DFT results

According to LDA, a 2D sheet of PbSnO2 (+2% in-plane uniaxial strain perpendicular to the shortest lattice vector) has an ionization potential of 5.1 eV.

According to PBEsol, a 2D sheet of ordered GaTe0.5Se0.5 (remark: doubtful) has an ionization potential of 5.4 eV.

According to PBEsol, a sheet of BiSbTe3 has an ionization potential of 5.1 eV.

According to r2SCAN, a 2D sheet of Ga6TeSe2S3 (-1.6% uniaxial strain along the shortest lattice vector) (remark: doubtful) has an ionization potential of 6.2 eV.

At the PBE level, a 2D sheet of HfNCl shows an ionization potential of 6.7 eV.

At the PBEsol level, a 2D sheet of SnSSe (+1% equibiaxial in-plane strain) (remark: doubtful) shows an ionization potential of 6.4 eV.

According to r2SCAN, a 2D sheet of InS has an ionization potential of 6.7 eV.

According to PBE+D3, a 2D sheet of Bi2S3 (ε = +6% along the shortest lattice translation, zero transverse strain) has an ionization potential of 6.5 eV.